DFT results

K₆MgBr₈ (potassium magnesium bromide) (Fm3̄m) was studied in r²SCAN+rVV10, where its specific heat at constant volume at 298 K equals 0.406 J g⁻¹ K⁻¹.

ordered SrSe₀.₂₅S₀.₇₅ (C2/m) was studied in r²SCAN+rVV10, where its specific heat at constant volume at 298 K equals 0.361 J g⁻¹ K⁻¹.

Within r²SCAN+rVV10, Cd₄Te₂SeS (I4̄2m) is found to have a specific heat at constant volume at 298 K of 0.235 J g⁻¹ K⁻¹.

CsErP2O7 (P21/c) was studied in r2SCAN meta-GGA, where its specific heat at constant volume at 298 K equals 0.393 J g⁻¹ K⁻¹.

BaThP₂O₈ (C2/c) was studied in r2SCAN meta-GGA, where its specific heat at constant volume at 298 K equals 0.364 J g⁻¹ K⁻¹.

lithium strontium phosphate (LiSrPO₄) (P6₁) was studied in r2SCAN meta-GGA, where its specific heat at constant volume at 298 K equals 0.625 J g⁻¹ K⁻¹.

Li₆Sr₃Nb₂O₁₁ (lithium strontium niobium oxide) (Pmma) was studied in r2SCAN meta-GGA, where its specific heat at constant volume at 298 K equals 0.635 J g⁻¹ K⁻¹.

Lu₂WO₆ (lutetium tungsten oxide) (P2/c) was studied in r2SCAN meta-GGA, where its specific heat at constant volume at 298 K equals 0.270 J g⁻¹ K⁻¹.